Computed values

Within LAK on r2SCAN geometries, an In atom (bonded to 4 O and 1 H; to 4 O without the defect; 2.28 Å from the defect) at interstitial H (charge -1; as H on metal; nearest metals Ga at 1.6 Å, In at 2.3 Å, Zn at 2.7 Å, Ga at 3.0 Å and Ga at 3.0 Å) in a-InGaZnO4 at a low density of 4.75 g/cm³ (remark: such values missed their lab check, which had only other elements; a learned potential made the glass; usually not the lowest form at this charge; includes a lasting rearrangement of the glass) is found to have a ¹¹⁵In nuclear quadrupole coupling constant (C_Q) of 255 MHz. Within r2SCAN+rVV10, F2 adsorbed on freestanding monolayer h-BN (intact molecule, surface coverage 0.74 nm^-2) (remark: at best metastable, as a reacted form is lower in r2SCAN+rVV10) is found to have an E_def(surface) of 0.02 eV, an energy cost of distorting the adsorbate from its free geometry to its adsorbed geometry of 0.20 eV, an interaction energy between the deformed adsorbate and the deformed surface of -0.49 eV, a nonlocal dispersion component of E_ads of -0.07 eV, a ΔE_ZPE on adsorption of 0.01 eV and a maximum adsorbate vibrational wavenumber (harmonic approximation) of 597 cm^-1. An O atom (bonded to 3 In and 1 Zn at 2.02 to 2.30 Å) in amorphous In-Ga-Zn oxide (In:Ga:Zn = 3:2:1) (defect-free, quenched sample 1) was studied in r2SCAN with semicore states (remark: such values missed their lab check; a learned potential made the glass; the sign means little, as η is near 1), where its ¹⁷O quadrupolar coupling constant C_Q equals 2.08 MHz. Within harmonic transition-state theory on optB88-vdW//rev-vdW-DF2, N2H4(a) → 2 NH2(a) over Mo(110) (remark: the same calculation in rev-vdW-DF2 missed its lab check on barriers) is found to have a log10 of the rate constant of the forward reaction in s⁻¹ at 200 °C of 11.6, a log10 of the rate constant of the forward reaction in s⁻¹ at 300 °C of 12.0, a log10 of the rate constant of the forward reaction in s⁻¹ at 400 °C of 12.2, a log10(k_rev/s⁻¹) at 300 °C, per site at unit coverages of -12.6 and a log10 of the probability of reaction per surface impingement from the gas at 300 °C of 0.0. non-polar orthorhombic (Pbcn) HfO2 with uncompensated vacancies on 1.56% of the O sites (no external stress, supercell composition Hf32O63) was studied in r2SCAN meta-GGA (remark: not checked against measurements), where its energy relative to the polar orthorhombic Pca2_1 phase equals 39.0 meV per formula unit. a neutral C atom interacting with a neutral Cl atom in vacuum (energies in the center-of-mass system, collision at zero impact parameter, lowest state found) was studied in scalar-relativistic LDA (remark: not checked against measurements), where its closest-approach distance at 1 eV equals 1.197 Å, its closest-approach distance at 3 eV equals 1.158 Å, its closest-approach distance at 10 eV equals 1.065 Å, its closest-approach distance at 30 eV equals 0.926 Å, its closest-approach distance at 100 eV equals 0.722 Å and its closest-approach distance at 300 eV equals 0.4921 Å. the aqueous cleavage of the Si-N bond of Si(OSiH3)2(NH2)-NHSiH3 (a cluster model of silicon oxynitride) by HF (3 further explicit waters, etchant at 1 mol/L, associative path) was studied in r2SCAN-D4/SMD//B3LYP-D4 (remark: this method missed its lab check), where its relative Gibbs energy of the pre-reactive complex (25 °C, separated reactants as zero) equals 10.6 kJ/mol, its ΔG_TS1 relative to the sum of the isolated reactants (Si–F bond making, T = 25 °C) equals 19.0 kJ/mol, its ΔG of the first intermediate (adduct) vs. separated reactants at 25 °C equals -30.8 kJ/mol, its Gibbs free energy change ΔG on going from the separated reactants to the second TS (Si–O bond formation) at 25 °C equals 11.3 kJ/mol, its Gibbs free energy change from the separated reactants to the second intermediate, an adduct, at 25 °C equals 2.0 kJ/mol and its Gibbs free energy of TS3 (2 H transfers) relative to the separated reactants at 25 °C equals 8.5 kJ/mol. oxygen vacancy (V_O) close to the interface between amorphous HfO2 and amorphous InGa3Zn2O8 (5.5 Å into the amorphous HfO2 from interface 2, total charge 0, reaction: the O vacancy + H2 → 2 H on its cations) was studied in HISS (remark: one path at one site in one model; the start was held apart, and is no minimum; the H2 is bound to the site; may include a change elsewhere in the stack; the path dips below its start; not checked against measurements), where its IS energy referenced to the separated reactants, neutral site and gas-phase H2 equals 0.79 eV. Within LAK on r2SCAN geometries, an In atom (bonded to 6 O; 3.62 Å from the defect) at an O vacancy (charge 0; the missing O was bonded to 1 Ga and 3 Zn; nearest metals Ga at 1.4 Å, Zn at 1.7 Å, Zn at 2.0 Å, Zn at 2.2 Å and In at 2.9 Å) in amorphous In-Ga-Zn oxide (In:Ga:Zn = 1:1:2) (remark: such values missed their lab check, which had only other elements; a learned potential made the glass) is found to have a ¹¹⁵In nuclear quadrupole coupling constant (C_Q) of 321 MHz. the gas-phase ion-pair formation e⁻ + SnH2(CF3) → SnH2⁺ (as loosely held pieces) + CF3⁻ + e⁻ was studied in ωB97M-V//ωB97X-D3(BJ) (remark: not checked against measurements), where its 0 K thermochemical threshold energy equals 7.60 eV. A Ga atom (neighbours O at 1.83, 1.87 and 1.88 Å; H at 1.59 Å; nearest metal In at 2.87 Å; 1.59 Å from the defect) at an O vacancy holding one H (charge +1; as H on metal; the missing O was bonded to 1 In and 2 Ga; nearest metals Ga at 1.9 Å, Ga at 2.0 Å, In at 2.3 Å, In at 3.3 Å and Ga at 3.5 Å) in amorphous In-Ga mixed oxide with a molar In-to-Ga ratio of 1:2 was studied in LAK on r2SCAN geometries (remark: such values missed their lab check; a learned potential made the glass), where its ⁷¹Ga quadrupolar coupling constant C_Q equals -21.3 MHz and its electric-field-gradient (EFG) asymmetry η equals 0.44. a neutral Y atom interacting with a neutral Hf atom in vacuum (lowest-energy state found, with respect to the isolated atoms) was studied in scalar-relativistic PBE0 (remark: not checked against measurements; lacks spin-orbit coupling, which matters here), where its interatomic potential at 1.8 Å equals 5.070 eV, its interatomic potential at 2 Å equals 0.822 eV, its interatomic potential at 2.2 Å equals -0.794 eV and its interatomic potential at 2.4 Å equals -1.293 eV. Within PBE0-D3(BJ)//ωB97X-D3(BJ), gaseous GaCl3(py) (name: trichloro(pyridine)gallium) (remark: not checked against measurements) is found to have a VIE of 10.10 eV, an adiabatic IP of 9.53 eV, an E(neutral) − E(anion) with both at the neutral equilibrium geometry of 0.92 eV, an EA_ad of 1.42 eV and an anion VDE of 1.75 eV. Within transition-state theory on rev-vdW-DF2//r2SCAN+rVV10, HfCl4 adsorbed on a full inhibitor layer of diethyl disulfide (bound by Et2S2 → 2 C2H5S*; 2.5 per nm²) on Ru(0001) (clean surface) (1.57 nm² supercell, gas pressure 10 Pa) (remark: not checked against measurements; it binds more strongly between the inhibitors; rates may be too high at low temperature; the inhibitors move aside, over an unknown barrier; with estimated vibrations) is found to have a base-10 logarithm of the equilibrium fractional coverage of the intact adsorbate at 250 °C, without reactions of -10.0. Within RPBE//r2SCAN+rVV10, the reaction Al* + pyridine(g) → Al(py)* (py = pyridine) at a top Al atom (originally bonded to 3 F and 3 O) on fluorinated α-phase Al2O3(0001) with 10.2 F per square nanometre (rebuilt surface structure, A_cell = 1.37 nm²) (remark: not checked against measurements; a state may be metastable; the starting site has a lower form; the surface has many rebuilt forms, and lower ones may exist) is found to have a reaction energy for uptake of the ligand of -1.37 eV. Within harmonic transition-state theory on r2SCAN+rVV10//rev-vdW-DF2, the reaction Ti(CH3)(Cp)* → Ti(CH3)* + (Cp)* on Si-terminated C54-TiSi2(111) (remark: the same calculation in rev-vdW-DF2 missed its lab check on barriers; the surface itself rearranges) is found to have a log10(k_rev/s⁻¹) at 300 °C, per site at unit coverages of 5.8.